DFT results

crystal	space group	case	method	electronic density of states near the Fermi level (within about 0.4 eV) [states/eV per atom]
TiCo6Al5	Cmmm	neutral point defect V_{Co} (next to 6 Al and 2 Ti), supercell of 36 atoms	DFT-HSE06	0.273
PtTa2Se6	-	two-dimensional (2D) nanosheet	r2SCAN+D3(BJ)-ATM	0.158
Ag2La4HgSn	Pmmm	-	DFT-PBEsol	0.962
Zr3Pt2PdZn3	P31m	-	DFT-PBEsol	0.615